{"compound": "ordered Ge0.125Si0.875", "space_group": "Pm", "method": "HSE06 hybrid DFT", "calculated minimum direct band gap [eV]": 0.985}